{"compound": "palladosilicide (palladium silicide)", "system": "(10-10) facet, 22.6 Å slab", "method": "DFT-PBE", "mean distance to the nearest neighbour [Å]": 2.459, "distance between the film's outermost nuclei [Å]": 21.07, "shortest distance between two atoms [Å]": 2.379}
{"compound": "(100) monoclinic WMoSi4 surface", "space_group": "C2/m", "system": "15.6 Å slab", "method": "DFT (LDA)", "mean distance to the nearest neighbour [Å]": 2.549, "distance between the film's outermost nuclei [Å]": 14.10, "shortest distance between two atoms [Å]": 2.496}